crystal  case  functional  remark  shortest bond from adsorbate Si to surface Mo [Å]
Si adatom on Mo(110) already carrying 10.7 O atoms/nm²  slab cell with a surface area of 1.12 nm²  rev-vdW-DF2  the layer has a lower arrangement that the search missed  2.47